First-principles data

Q: What does LAK on r2SCAN geometries give for the 102 O atoms in amorphous oxide of In and Zn in the atomic ratio 5:1 (melt-quench model no. 5, without defects) (remark: such values missed their lab check; a learned potential made the glass)?
A: The absolute oxygen-17 quadrupolar coupling C_Q averaged over all oxygen atoms is 2.72 MHz, the ¹⁷O QCC C_Q (mean magnitude over the 28 oxygen atoms coordinated to 3 metal centers) is 4.11 MHz and the ¹⁷O QCC C_Q (mean magnitude over the 73 oxygen atoms coordinated to 4 metal centers) is 2.21 MHz.

Task: estimate the r2SCAN with semicore states result for the 108 O atoms in amorphous oxide of In and Ga in the atomic ratio 1:2 (melt-quench model no. 6, without defects) (remark: such values missed their lab check; a learned potential made the glass).
Answer: absolute oxygen-17 quadrupolar coupling C_Q averaged over all oxygen atoms 4.66 MHz, ¹⁷O QCC C_Q (mean magnitude over the 84 oxygen atoms coordinated to 3 metal centers) 5.13 MHz and ¹⁷O QCC C_Q (mean magnitude over the 22 oxygen atoms coordinated to 4 metal centers) 2.77 MHz

Task: estimate the r2SCAN with semicore states result for the 84 O atoms in amorphous In-Ga-Zn-O (In:Ga:Zn = 1:3:6) (melt-quench model no. 7, without defects) (remark: such values missed their lab check; a learned potential made the glass).
Answer: absolute oxygen-17 quadrupolar coupling C_Q averaged over all oxygen atoms 3.85 MHz, ¹⁷O QCC C_Q (mean magnitude over the 48 oxygen atoms coordinated to 3 metal centers) 4.84 MHz and ¹⁷O QCC C_Q (mean magnitude over the 35 oxygen atoms coordinated to 4 metal centers) 2.49 MHz

Task: estimate the LAK on r2SCAN geometries result for amorphous In-Zn oxide (In:Zn = 1:5) (defect-free) (remark: such values missed their lab check; a learned potential made the glass).
Answer: ensemble average of the mean ¹⁷O C_Q magnitude over 6 quenched structures 2.30 MHz, smallest site-averaged ¹⁷O C_Q magnitude among 6 quenched models 2.22 MHz, ¹⁷O NMR quadrupolar coupling C_Q (mean absolute value, maximum over 6 melt-quench models) 2.42 MHz, 1σ inter-sample scatter of the mean ¹⁷O NQCC magnitude, C_Q, over 6 quenched models 0.07 MHz, mean size of the quadrupole coupling C_Q of ⁶⁷Zn, mean over 6 quenched samples 20.3 MHz and mean size of the quadrupole coupling C_Q of ⁶⁷Zn, lowest of 6 quenched samples 19.3 MHz

Q: What does r2SCAN with semicore states give for the 99 O atoms in amorphous In-Ga-Zn-O (In:Ga:Zn = 1:2:1) (melt-quench model no. 7, without defects) (remark: such values missed their lab check; a learned potential made the glass)?
A: The absolute oxygen-17 quadrupolar coupling C_Q averaged over all oxygen atoms is 4.08 MHz, the ¹⁷O QCC C_Q (mean magnitude over the 58 oxygen atoms coordinated to 3 metal centers) is 5.14 MHz and the ¹⁷O QCC C_Q (mean magnitude over the 40 oxygen atoms coordinated to 4 metal centers) is 2.59 MHz.

Task: estimate the r2SCAN with semicore states result for the 102 O atoms in amorphous In-Ga-Zn oxide (In:Ga:Zn = 1:4:1) (defect-free, quenched sample 5) (remark: such values missed their lab check; a learned potential made the glass).
Answer: absolute oxygen-17 quadrupolar coupling C_Q averaged over all oxygen atoms 4.69 MHz, ¹⁷O QCC C_Q (mean magnitude over the 78 oxygen atoms coordinated to 3 metal centers) 5.21 MHz and ¹⁷O QCC C_Q (mean magnitude over the 24 oxygen atoms coordinated to 4 metal centers) 3.01 MHz

Task: estimate the LAK on r2SCAN geometries result for amorphous In-Ga-Zn-O (In:Ga:Zn = 2:1:2) (pristine) (remark: such values missed their lab check; a learned potential made the glass).
Answer: ensemble average of the mean ¹⁷O C_Q magnitude over 7 quenched structures 3.04 MHz, smallest site-averaged ¹⁷O C_Q magnitude among 7 quenched models 2.86 MHz, ¹⁷O NMR quadrupolar coupling C_Q (mean absolute value, maximum over 7 melt-quench models) 3.20 MHz, 1σ inter-sample scatter of the mean ¹⁷O NQCC magnitude, C_Q, over 7 quenched models 0.13 MHz, mean size of the quadrupole coupling C_Q of ⁶⁷Zn, mean over 7 quenched samples 21.0 MHz and mean size of the quadrupole coupling C_Q of ⁶⁷Zn, lowest of 7 quenched samples 19.0 MHz